Simulation summary

ZnMnGeO4 in Pnma; r2SCAN+U; net spin moment 0.0 μB per atom
cesium thallium iodide Cs3TlI4 in R-3m, (01-18)-oriented surface; r²SCAN; ionisation energy 5.4 eV
(331)-oriented intermetallic TiMnRuGa surface in F-43m; r2SCAN+rVV10; surface energy γ 2.2 J m⁻²
sodium iron aluminum hydride NaFeAlH6 in F-43m; r²SCAN; theoretical gravimetric H2 release capacity 5.41 %
palladium arsenide Pd13As2 in P-1; r²SCAN; net spin moment 0.0 μB per atom
(112)-oriented D022 TaPt3 surface in I4/mmm; r²SCAN; E_vac − EF 5.2 eV
CuNiCoSnS4 in Pc; r2SCAN+rVV10; site magnetic moment (max.) 2.13 μ_B; μ0M 0.00 T; energy advantage of parallel spin alignment over the best alternative arrangement -26 meV per magnetic atom
yttrium scandium vanadium nitride YScVN3 in P3m1; r²SCAN; shear modulus of elasticity 146 GPa; Young's modulus 353 GPa